Ga5Bi3O12 in Ia-3d, substitutional Pb impurity at the Bi site (Pb_Bi), optimal growth conditions for forming the defect; r2SCAN with HSE06 band edges; defect formation enthalpy with the Fermi energy at midgap -0.21 eV
In2BaO4 in P21/c, substitutional Mg impurity at the In site (Mg_In), Wyckoff site 4e at 0.08, 0.24, 0.19, growth conditions giving the lowest defect formation energy; r2SCAN with HSE06 band edges (remark: further charges may be stable); defect formation enthalpy with the Fermi energy at midgap 0.93 eV
double perovskite ScBa2SbO6, substitutional W impurity at the Sb site (W_Sb), optimal growth conditions for forming the defect; r2SCAN with HSE06 band edges; defect formation enthalpy with the Fermi energy at midgap -0.35 eV
anatase TiO2 in I41/amd, Cl on O's site, in the growth that favours it most; r2SCAN with HSE06 band edges (remark: further charges may be stable); defect formation enthalpy with the Fermi energy at midgap 0.07 eV
KLiYF5 (potassium lithium yttrium fluoride) in P21/c, substitutional Gd impurity at the Y site (Gd_Y), optimal growth conditions for forming the defect; r2SCAN with HSE06 band edges; defect formation enthalpy with the Fermi energy at midgap 0.11 eV
ZrPtBa2O6 in Fm-3m, substitutional La impurity at the Ba site (La_Ba), optimal growth conditions for forming the defect; r2SCAN with HSE06 band edges (remark: further charges may be stable); defect formation enthalpy with the Fermi energy at midgap 0.62 eV
Ti2CaO5 in Pbam, Ti self-interstitial (Ti_i), optimal growth conditions for forming the defect; r2SCAN with HSE06 band edges (remark: further charges may be stable); defect formation enthalpy with the Fermi energy at midgap -3.01 eV
NbLaBa2O6 in C2/m, substitutional W impurity at the Nb site (W_Nb), optimal growth conditions for forming the defect; r2SCAN with HSE06 band edges (remark: further charges may be stable); defect formation enthalpy with the Fermi energy at midgap -1.11 eV
Cu2BiLaO2Se2 in P4mm, substitutional F impurity at the O site (F_O), optimal growth conditions for forming the defect; r2SCAN with HSE06 band edges; defect formation enthalpy with the Fermi energy at midgap 0.95 eV
NdBi2O4Br in P4/mmm, Bi on Nd's site, in the growth that favours it most; r2SCAN with HSE06 band edges; defect formation enthalpy with the Fermi energy at midgap 0.02 eV
ordered W0.5Mo0.5O3 in Amm2, substitutional Nb impurity at the Mo site (Nb_Mo), optimal growth conditions for forming the defect; r2SCAN with HSE06 band edges; defect formation enthalpy with the Fermi energy at midgap 1.29 eV
SrGa2O4 in P21, V on Ga's site, site 2a at 0.22 0.67 0.72, in the growth that favours it most; r2SCAN with HSE06 band edges (remark: further charges may be stable); defect formation enthalpy with the Fermi energy at midgap -0.52 eV
Rh2O3(II)-type aluminum(III) oxide, substitutional Mn impurity at the Al site (Mn_Al), optimal growth conditions for forming the defect; r2SCAN with HSE06 band edges (remark: further charges may be stable); defect formation enthalpy with the Fermi energy at midgap 0.83 eV
Zr2WO4(PO4)2 (zirconium phosphate tungstate) in Pbcn, Zr-on-W antisite defect (Zr_W), optimal growth conditions for forming the defect; r2SCAN with HSE06 band edges; defect formation enthalpy with the Fermi energy at midgap 3.25 eV
monoclinic rubidium tantalate, substitutional Mo impurity at the Ta site (Mo_Ta), 4i site, fractional coordinates 0.26, 0, 0.7, growth regime where this defect forms most readily; r2SCAN with HSE06 band edges; defect formation enthalpy with the Fermi energy at midgap 0.09 eV
ordered Mg0.5Cd0.5Te in I-42d, Cd self-interstitial (Cd_i), optimal growth conditions for forming the defect; r2SCAN+rVV10 with HSE06 band edges (remark: further charges may be stable); defect formation enthalpy with the Fermi energy at midgap 1.24 eV
Ga2O3 in Pbcn, Cr on Ga's site, in the growth that favours it most; r2SCAN with HSE06 band edges; defect formation enthalpy with the Fermi energy at midgap 0.17 eV
Mg2NbN3 in C2/c, W on Nb's site, in the growth that favours it most; r2SCAN with HSE06 band edges (remark: further charges may be stable); defect formation enthalpy with the Fermi energy at midgap -0.03 eV
CuBaSeF in P4/nmm, substitutional O impurity at the F site (O_F), optimal growth conditions for forming the defect; r2SCAN with HSE06 band edges; defect formation enthalpy with the Fermi energy at midgap -0.51 eV
LuRbO2 in R-3m, Rb self-interstitial (Rb_i), optimal growth conditions for forming the defect; r2SCAN with HSE06 band edges; defect formation enthalpy with the Fermi energy at midgap 4.37 eV
Hf3O3N2 in Cmcm, Al on Hf's site, site 4c at 0 0.19 0.25, in the growth that favours it most; r2SCAN with HSE06 band edges (remark: further charges may be stable); defect formation enthalpy with the Fermi energy at midgap 1.90 eV
MgBa2Ge2O7 in P-421m, substitutional Ni impurity at the Mg site (Ni_Mg), optimal growth conditions for forming the defect; r2SCAN with HSE06 band edges; defect formation enthalpy with the Fermi energy at midgap 0.48 eV
La2Zr2O7 (lanthanum zirconium oxide) in C2/m, substitutional Hf impurity at the La site (Hf_La), optimal growth conditions for forming the defect; r2SCAN with HSE06 band edges; defect formation enthalpy with the Fermi energy at midgap -0.62 eV
LaGaOS2 in Pbcm, S on O's site, in the growth that favours it most; r2SCAN with HSE06 band edges; defect formation enthalpy with the Fermi energy at midgap 1.26 eV